rev-vdW-DF2 predicts that Al(Me-amd) adsorbed on Al-terminated RuAl(100) (Me-amd: N,N'-dimethylacetamidinate) (remark: this method missed its lab check) has a formation energy (against Al(s), CH4(g), NH3(g) and H2(g)) of 3.00 eV. harmonic transition-state theory on r2SCAN+rVV10//rev-vdW-DF2 predicts that the reaction NH3* + O* → NH2* + OH* on Cu(111) (remark: the same calculation in rev-vdW-DF2 missed its lab check on barriers; a lower minimum lies just before the saddle) has a log10 of the forward rate constant in s⁻¹ (200 °C, per site at unit coverages) of 8.6, a log10 of the forward rate constant in s⁻¹ (300 °C, per site at unit coverages) of 9.3 and a log10 of the forward rate constant in s⁻¹ (400 °C, per site at unit coverages) of 9.9.